Computed values

Calculations on Ta<sub>2</sub>CaO<sub>4</sub> (space group No. 25) with r²SCAN yield a magnetization M of 0.00 Bohr magnetons per atom.

With r2SCAN+rVV10, we obtain for Co<sub>3</sub>CuTe<sub>6</sub> (space group No. 162) a magnetization M of 0.00 Bohr magnetons per atom.

With r2SCAN+rVV10, we obtain for MgLaNTe (space group No. 129) a magnetization M of 0.00 Bohr magnetons per atom.

With r²SCAN, we obtain for Ti<sub>2</sub>Pm<sub>2</sub>O<sub>7</sub> (space group No. 227) (remark: 4f moments left out) a magnetization M of 0.00 Bohr magnetons per atom.